Calculated properties

tetragonal Ag4Al (I4/m, no. 87)
functional: r2SCAN
ΔH_f: -0.03 eV atom⁻¹

monoclinic Nb2Re3 (C2/m, no. 12)
functional: PBEsol
ΔH_f: -0.07 eV atom⁻¹

rhombohedral CdSiS3 (R-3, no. 148)
functional: rVV10
ΔH_f: -0.58 eV atom⁻¹

trigonal SrPbTeO6 (P312, no. 149)
functional: r2SCAN
ΔH_f: -1.65 eV atom⁻¹

cubic Ta3Ru (Fm-3m, no. 225)
functional: HSE06
remark: doubtful: it includes the strain energy of another functional's geometry
ΔH_f: -0.29 eV atom⁻¹

orthorhombic Pt4AgTi5 (Pmmm, no. 47)
functional: optB88-vdW
remark: doubtful: it includes the strain energy of another functional's geometry
ΔH_f: -0.73 eV atom⁻¹

Nb2W2TiC5 (P3m1)
functional: rSCAN
ΔH_f: -0.26 eV atom⁻¹

LuGaB2O6 (R-3)
functional: HSE06
remark: doubtful: it includes the strain energy of another functional's geometry
ΔH_f: -2.75 eV atom⁻¹